Simulation summary

Ca2CoPd2Si (space group C2/m), (310) surface, no spin by DFT (PBEsol) => work function 3.36 eV
Li2C2O4·6H2O (space group P-1, #2) by r2SCAN+rVV10 => shear modulus 11 GPa, Young's modulus 28.7 GPa